First-principles data

## the gas-phase dissociation SeHEt⁺ → SeH⁺ + C2H5
ωB97M-V//ωB97X-D3(BJ) results
remark: not checked against measurements
ΔE of dissociation at 0 K: 3.62 eV

## gas-phase dissociation TiPhCl3⁺ → TiCl3⁺ + Ph
ωB97M-V//ωB97X-D3(BJ) results
remark: not checked against measurements
ΔE of dissociation at 0 K: 2.55 eV

## gas-phase dissociation Ta(NtBu)(NEtMe)2⁻ → Ta(NtBu)(NEtMe) + NEtMe⁻
ωB97M-V//ωB97X-D3(BJ) results
remark: not checked against measurements
ΔE of dissociation at 0 K: 3.89 eV

## gas-phase reaction SiF2BrI⁻ → SiF2I⁻ + Br
ωB97M-V//ωB97X-D3(BJ) results
remark: not checked against measurements
ΔE of dissociation at 0 K: 2.13 eV

## gas-phase bond cleavage in SiFCl3⁻ yielding SiCl3 + F⁻
ωB97M-V//ωB97X-D3(BJ) results
remark: not checked against measurements
ΔE of dissociation at 0 K: 3.87 eV

## dissociation of gaseous PtOCl⁺ into PtCl and O⁺
ωB97M-V//ωB97X-D3(BJ) results
remark: not checked against measurements
ΔE of dissociation at 0 K: 6.86 eV

## gas-phase dissociation Ru(Me-amd)2⁻ → Ru(Me-amd) + Me-amd⁻, Me-amd: N,N'-dimethylacetamidinato
ωB97M-V//ωB97X-D3(BJ) results
remark: not checked against measurements; the double hybrid and the other functionals disagree; a ground state's spin is unsure; more diffuse functions might bind the anion more
ΔE of dissociation at 0 K: 2.93 eV

## the gas-phase dissociation AlPhCl⁺ → AlPh⁺ + Cl
ωB97M-V//ωB97X-D3(BJ) results
remark: not checked against measurements
ΔE of dissociation at 0 K: 4.38 eV